When r-BS (space group R-3m) is calculated with r²SCAN+rVV10, the relative energy E_rel (reference: R3m structure) is -7.79 meV/atom.